DFT results

[LDA] A15 V3Ir, +4.5% shear strain between [110] and [001]: strain energy Es = 8.898 meV atom⁻¹, shear stress = 4.886 GPa
[r2SCAN+D3(BJ)] NbW3Se6Te2 (space group P-6m2, no. 187): a-axis lattice constant = 3.354 Å, cell length c = 27.00 Å, calculated density = 8.670 g/cc, mean nearest-neighbour distance = 2.601 Å, smallest first-neighbour distance of selenium = 2.541 Å, longest Se–X distance (X = first-shell neighbor) = 2.542 Å
[r2SCAN+D3(BJ)] In5Ga3Se8 (space group P3m1, no. 156), +2% uniaxial strain along [11-20], other dimensions held: computed direct gap Eg,dir = 0.726 eV
[r²SCAN] InBPSb (space group P3m1): V/N = 21.9 Å³ per atom
[r²SCAN] Ba6Bi3O2 (space group I4/mmm, no. 139): V/N = 37.0 Å³ per atom
[PET-MAD-S 1.6 (machine-learned potential)] CsRbAgBi (space group Amm2, no. 38): lowest optical-branch frequency at the BZ center (negative for an imaginary mode) = 29.43 cm-1
[r2SCAN+SOC] B2 TiAu (space group Pm-3m, no. 221), at 7.5 GPa (remark: doubtful): magnetic moment per atom = 0.53 μ_B/atom
[M06-SX] Ba3Fe2GeO9 (space group P-3m1, no. 164), on the lattice of Ba3Fe2SnO9: magnetic moment per atom = 0.53 μ_B/atom